DFT results

Crystal	Symmetry	Method	Result
Li2ThBr6	P-31m	r2SCAN+rVV10	average Bader volume per Li atom 3.9 Å3; average Bader volume per Th atom 21.0 Å3; average Bader volume per Br atom 38.8 Å3
WO2(SeO3)	Cc	r2SCAN meta-GGA	average Bader volume per W atom 9.1 Å3; average Bader volume per Se atom 13.7 Å3; average Bader volume per O atom 15.0 Å3
C22H16AgN2O8S8	P-1	r2SCAN+rVV10	average Bader volume per Ag atom 29.6 Å3; average Bader volume per C atom 8.8 Å3; average Bader volume per O atom 13.8 Å3; average Bader volume per N atom 22.6 Å3; average Bader volume per H atom 6.0 Å3; average Bader volume per S atom 21.4 Å3
Rh2PtInB	P4/mmm	r2SCAN meta-GGA	average Bader volume per Rh atom 16.0 Å3; average Bader volume per Pt atom 18.3 Å3; average Bader volume per In atom 15.1 Å3; average Bader volume per B atom 5.8 Å3
Y3C5	P4/mmm	r2SCAN meta-GGA	average Bader volume per Y atom 14.9 Å3; average Bader volume per C atom 15.0 Å3
ZrAu4	I4/m	r2SCAN meta-GGA	average Bader volume per Zr atom 12.8 Å3; average Bader volume per Au atom 19.3 Å3
rocksalt gadolinium monosulfide	-	r2SCAN meta-GGA	average Bader volume per Gd atom 17.5 Å3; average Bader volume per S atom 26.1 Å3
Mg8RhCu2	C2/m	r2SCAN meta-GGA	average Bader volume per Mg atom 7.7 Å3; average Bader volume per Rh atom 55.2 Å3; average Bader volume per Cu atom 41.9 Å3
SrRu2As2	I4/mmm	r2SCAN meta-GGA	average Bader volume per Sr atom 19.0 Å3; average Bader volume per Ru atom 18.6 Å3; average Bader volume per As atom 21.6 Å3
AgAu3Sn	Cmcm	r2SCAN meta-GGA	average Bader volume per Ag atom 16.4 Å3; average Bader volume per Au atom 20.3 Å3; average Bader volume per Sn atom 17.6 Å3
FeZn5	Cmmm	r2SCAN meta-GGA	average Bader volume per Fe atom 13.0 Å3; average Bader volume per Zn atom 13.5 Å3
K2NiTeO6	R3	r2SCAN+U	average Bader volume per K atom 17.9 Å3; average Bader volume per Ni atom 7.0 Å3; average Bader volume per Te atom 8.9 Å3; average Bader volume per O atom 14.4 Å3